Within DFT-r2SCAN, the Yb3Si5/CdZnTe2(001) metal-semiconductor junction is found to have an interface energy of -0.19 J m-2.

Er3Si5 on Si(001), with segregated Mg was studied in DFT-r2SCAN, where its interface energy equals 0.91 J m-2.

the ErAs/AlGaAs2(001) metal-semiconductor junction was studied in DFT-r2SCAN, where its interface energy equals 0.87 J m-2.

the VP4/ZnSe(001) metal-semiconductor junction was studied in DFT-r2SCAN, where its interface energy equals 1.23 J m-2.

Within DFT-r2SCAN, the WSi2/ZnS(110) metal-semiconductor junction is found to have an interface energy of 1.93 J m-2.

Within DFT-r2SCAN, the ScB2/β-Ga2O3(001) metal-semiconductor junction is found to have an interface energy of -1.44 J m-2.

Within DFT-r2SCAN, ScSi on Si(110), with segregated Ge is found to have an interface energy of 0.97 J m-2.

the Ta/AlN(0001) metal-semiconductor junction was studied in DFT-r2SCAN, where its interface energy equals 1.99 J m-2.

Pd on GaN(0001) was studied in DFT-r2SCAN, where its interface energy equals -0.09 J m-2.

the BaGe6/ZnO(0001) metal-semiconductor junction was studied in DFT-r2SCAN, where its interface energy equals -0.04 J m-2.

the WIr3/F-terminated diamond(001) metal-semiconductor junction was studied in DFT-r2SCAN, where its interface energy equals -0.88 J m-2.

Within DFT-r2SCAN, TaNi3 on GaN(000-1) is found to have an interface energy of 2.57 J m-2.